Calculated properties

Calculations on Ca on Hf's site next to Nb on Hf's site in monoclinic HfO2 (space group P21/c) (charge -2, spin 1/2, about C1 symmetry, nucleus: Hf with 7 O at 2.04 to 2.24 Å, 3.59 Å from the atom with the most spin) with HSE06 (remark: hardly checked against measurements for such a metal; the isotropic part lacks core polarization) yield an A_iso(¹⁷⁷Hf) of 5.22 MHz and a ¹⁷⁷Hf dipolar HFC A_dip (A∥ = A_iso + 2A_dip) of 0.25 MHz.